[DD-PBE0 on HSE06 geometries] β-CSi, B_{Si}–C_{Si}, 3C polytype, charge 0, spin 1/2, about Cs symmetry, nucleus: C with 1 C at 1.57 Å and 2 Si at 1.91 Å, with the most spin: ¹³C isotropic hyperfine parameter a_iso = 89.0 MHz, ¹³C anisotropic hyperfine parameter b (A∥ = a + 2b) = 59.3 MHz, spin-up minus spin-down electron count in the atom's Voronoi cell = 0.642 electrons
[DD-PBE0 on HSE06 geometries] C [Fd-3m], Mg_{C}–H_{i}, charge 0, spin 1/2, about Cs symmetry, nucleus: C with 4 C at 1.46 to 1.56 Å, 1.46 Å from the atom with the most spin, mean of 2 alike: ¹³C isotropic hyperfine parameter a_iso = -10.9 MHz, ¹³C anisotropic hyperfine parameter b (A∥ = a + 2b) = 1.41 MHz, spin-up minus spin-down electron count in the atom's Voronoi cell = 0.002 electrons